revPBE run on Cd3SSeTe (space group P3m1, trigonal), (11-20)-oriented surface, d_slab = 4.3 Å finished: computed smallest direct gap = 2.382 eV
HSE06@PBE run on WZ AlAs, (11-20)-oriented surface, d_slab = 10.0 Å finished: computed smallest direct gap = 2.416 eV; vs measured: bulk AlAs (zincblende, F-43m): smallest direct gap = 2.95 eV (300 K)